Crystal & Symmetry & Functional & Result \\
\hline
In2CrO6 & I-42m & GGA-PBEsol & lowest zone-center optical phonon frequency (negative if imaginary) 71.62 cm-1; average ε_∞ 5.082; orientationally averaged refractive index in the long-wavelength limit 2.254; Δn (n_e − n_o) -0.008 \\
Ti3Pt4 & I4/mmm & GGA-PBEsol & lowest zone-center optical phonon frequency (negative if imaginary) 64.84 cm-1 \\
Ga4P3F3 & Cm & SevenNet-0 (machine-learned potential) & lowest zone-center optical phonon frequency (negative if imaginary) 61.57 cm-1 \\
CaMgPH & R-3m & GGA-PBEsol & lowest zone-center optical phonon frequency (negative if imaginary) 126.9 cm-1; average ε_∞ 7.103; orientationally averaged refractive index in the long-wavelength limit 2.665; Δn (n_e − n_o) -0.077 \\
La4Ir3Zn & Pmm2 & PET-OMat-S (machine-learned potential) & lowest zone-center optical phonon frequency (negative if imaginary) 33.59 cm-1 \\
CaLu2O4 & Fd-3m & GGA-PBEsol & lowest zone-center optical phonon frequency (negative if imaginary) 71.07 cm-1 \\
YSc2AlC & P4/mmm & MACE-MPA-0 (machine-learned potential) & lowest zone-center optical phonon frequency (negative if imaginary) 129.3 cm-1 \\
Sr4Ir4Ga2PbGe & I4mm & PET-OMAD-S (machine-learned potential) & lowest zone-center optical phonon frequency (negative if imaginary) 43.87 cm-1 \\
GaBN2 & P-4m2 & GGA-PBEsol & lowest zone-center optical phonon frequency (negative if imaginary) 337.1 cm-1; average ε_∞ 5.459; orientationally averaged refractive index in the long-wavelength limit 2.336; Δn (n_e − n_o) 0.071 \\
Cr2Fe5Ni & I4/mmm & MEAM (force field) & lowest zone-center optical phonon frequency (negative if imaginary) 77.60 cm-1 \\
LaSr3Pd & I4mm & WC & lowest zone-center optical phonon frequency (negative if imaginary) 53.18 cm-1 \\
CoFe3N4 & Pc & MACE-MPA-0 (machine-learned potential) & lowest zone-center optical phonon frequency (negative if imaginary) 31.43 cm-1 \\
MgSnSeTe & P3m1 & rVV10 & lowest zone-center optical phonon frequency (negative if imaginary) 18.31 cm-1 \\
Zr3ReAl3Si2 & P-62m & SevenNet-l3i5 (machine-learned potential) & lowest zone-center optical phonon frequency (negative if imaginary) 111.8 cm-1 \\
Ni2In & Pnma & PET-OMat-S (machine-learned potential) & lowest zone-center optical phonon frequency (negative if imaginary) 65.82 cm-1 \\
RhCoInAl & F-43m & vdW-DF3-opt1 & lowest zone-center optical phonon frequency (negative if imaginary) 166.2 cm-1 \\